First-principles data

At the DFT (LDA) level, Rb₃Cs₃Cl₂Br₄ (No. 5) (remark: doubtful) shows a hole mass (harmonic mean over directions) of 1.760 m_e.